Computed values

With LDA, we obtain for Ba4Hf3O10 (Ruddlesden-Popper) (stress-free, space group I4/mmm, the ideal Ruddlesden-Popper cell's axes a ≤ b, single domain at 0 K and fixed strain) (remark: its symmetry isn't settled) a static k-value in the a direction of 41.0, a static dielectric constant along b of 41.0 and an ε_c(0) of 25.6.
With transition-state theory on rev-vdW-DF2//r2SCAN+rVV10, we obtain for the reaction HfCp(NMe2)3 → C11H22HfN3* + H* (by C-H scission; HfCp(NMe2)3 = (cyclopentadienyl)tris(dimethylamido)hafnium) at a full inhibitor layer of pyrrole (bound by pyrrole → C4H4N* + ½ H2; 4.0 per nm²) on bare copper(111) (supercell area 1.48 nm², p_gas = 10 Pa) (remark: not checked against measurements; a product has no bond to the surface, and might desorb; an unconfirmed saddle; assumes that the H is carried off; the inhibitors move aside, over an unknown barrier; with estimated vibrations) a lg(r_net / s⁻¹) per site, competing pathways excluded, T = 150 °C of -5.3, a lg(r_net / s⁻¹) per site, competing pathways excluded, T = 250 °C of -4.8 and a lg(r_net / s⁻¹) per site, competing pathways excluded, T = 350 °C of -4.4.
With rev-vdW-DF2, we obtain for SiMe4 adsorbed on bare NiAl(110) (molecularly adsorbed at 1.08 per nm²) (remark: the same calculation in r2SCAN+rVV10 missed its lab check) an E_slab+ads − E_slab − E_ads,free of -0.34 eV.
With r2SCAN on rescaled PBEsol geometries, we obtain for a free-standing 0.63 nm diameter [100] nanowire of Pt [Fm-3m] (8 atoms per repeat, 300 K, current along the wire) (remark: not checked against measurements; very sensitive to the Fermi level) a ballistic conductance at E − E_F = -0.2 eV of 4.74 G₀, a ballistic conductance at E − E_F = -0.1 eV of 4.68 G₀, a ballistic conductance at E − E_F = +0.1 eV of 2.80 G₀ and a ballistic conductance at E − E_F = +0.2 eV of 5.36 G₀.
With transition-state theory on rev-vdW-DF2//r2SCAN+rVV10, we obtain for tetrakis(tert-butoxo)hafnium adsorbed on a full inhibitor layer of acetic acid (bound by AcOH + OH* → C2H3O2* + H2O; 3.4 per nm²), less one molecule per cell, on a-SiO2 (4.1 OH/nm²) (in-plane cell area 1.45 nm²) (remark: not checked against measurements; one patch of a glass that a learned potential made; the slab has a lower form; with estimated vibrations) a log10 of the rate constant for non-dissociative desorption in s⁻¹ at 150 °C of 12.6.
Calculations on AlCl adlayer on Al-terminated RuAl(100) (slab cell with a surface area of 1.07 nm²) with r2SCAN+rVV10//rev-vdW-DF2 (remark: not checked against measurements) yield an average chemisorption or physisorption energy per adsorbate at 9.3 per nm², negative if bound of -2.21 eV.
Calculations on N* on EtCp-precovered Ru(0001) (1.9 EtCp/nm²) (slab cell with a surface area of 1.59 nm²) with optB88-vdW//rev-vdW-DF2 (remark: the same calculation in rev-vdW-DF2 missed its lab check on clean surfaces; the clean surface's cell may differ in width) yield an adsorption energy difference from the bare surface (positive if weaker) of 0.08 eV.
With ωB97M-V/SMD//B3LYP-D4 with 12 explicit outer waters, we obtain for Sc(OH)2(H2O)4⁺ (aq) (S = 0 state in an octahedral environment) an average total IAO charge on the outer-sphere water molecules of 0.39 e.
With HSE06 ΔSCF on r2SCAN+rVV10 geometries, we obtain for a surface O atom (bonded to 2 Si of the adsorbate; 0.7 Å above the adsorbate-free surface's top heavy atom) beside reacted Si2H6 (split into H3OSi (with O from the slab, with no bond to the surface) and SiH3 (on O)) on bare a-InGaZnO4 (at a coverage of 0.86/nm²) (remark: its lab check passed, but had no case like this; one small patch, and a learned potential made the glass; other products may be lower) an O 1s BE (vs. E_vac of the adsorbate-free surface, one-point calibration to experiment) of 537.57 eV and an O 1s core-level shift with respect to the substrate line of 1.52 eV.
Calculations on polar orthorhombic (Pca21) Hf0.5Zr0.5O2 with Bi on 18.8% of the cation sites and compensating vacancies on 4.69% of the O sites (stress-free, one quasi-random Hf13Zr13Bi6O61 cell) with r2SCAN+rVV10 yield a ρ of 8.500 g/cm3 and an effective polar optical phonon frequency of 265 cm-1.
With B3LYP-D4/C-PCM, we obtain for aqueous acid attack by H3O⁺ on cluster-modeled low-k organosilicate (Si(CH3)(OH)2-OSi(OH)3) with hydrolytic Si-O bond rupture (1 M etchant, 3 more waters treated explicitly, associative channel) (remark: this method missed its lab check; probably too high, as the hydronium must stay beside the bond) a Gibbs free energy increase at 25 °C between the two points that define the ωB97M-V barrier of 102.0 kJ mol⁻¹.
Calculations on the intermediate in the aqueous cleavage of the Ge-Ge bond of GeH(GeH3)2-GeH3 (a cluster model of germanium) by F⁻ (3 further explicit waters, etchant at 1 mol/L, direct path with no adduct; at this point: with the bond broken and a new group on the center) with B3LYP-D4/C-PCM yield a germanium–germanium separation along the bond to the leaving group of 3.656 Å, a Ge–F distance to the incoming group of 1.893 Å and a ∠(new ligand–central atom–leaving group) of 164 degrees.